Simulation summary

compound, symmetry, system, functional, remark, result
triclinic BiSn5Cu5Au, "P1, triclinic", "neutral V_Cu (site 3 of 5), 24-atom cell, from the pure elements", PBEsol, -, defect formation energy 0.3 eV
cubic CdS, "F-43m, cubic", "Ni_Cd, 1 in 16", r2SCAN, -, lattice constant a 5.842 Å; mean distance from the doped site to its 4 nearest neighbours 2.288 Å; change in volume per atom -2.309 %
monoclinic Fe2Ca2Ge2N(010), "C2/m, monoclinic", 9.8 Å film, r2SCAN, -, work function 3.8 eV
tetragonal Al8Ti, "I4/mmm, tetragonal", -, SevenNet-l3i5 (machine-learned potential), without LO-TO splitting, top optical phonon 283 cm⁻¹
tetragonal Al7AgCa2, "P4mm, tetragonal", -, r2SCAN, -, lattice constant a 4.212 Å; lattice constant c 11.61 Å
K2NiF4-type VSr2O4(100), -, 3.8 Å film, r2SCAN, -, work function 1.8 eV
cubic CeCs2Cl6(111), "Fm-3m, cubic", 18.3 Å film, LDA, doubtful: it includes the strain energy of another functional's geometry, surface energy 0.1 J/m²
Fr2TeS2, Cmc21, -, r2SCAN, -, hole mass (harmonic mean over directions) 5.610 m_e